r²SCAN gives an O vacancy with added H near the interface of amorphous SiO2 on amorphous InGaZnO4 (model 2) (1.3 Å into the amorphous InGaZnO4 from interface 2) (remark: one site in one model; a lower structure may be missing; the passivant doesn't stay bonded at the defect; its depth differs with its charge; not checked against measurements) a H dissociation energy to interstitial H 5.0 Å into a-InGaZnO4, EF at the VBM of a-InGaZnO4 of 0.86 eV and an Eb(H) referenced to H interstitial 5.0 Å inside a-InGaZnO4, bound > 0, EF = EC of a-InGaZnO4 of 0.86 eV.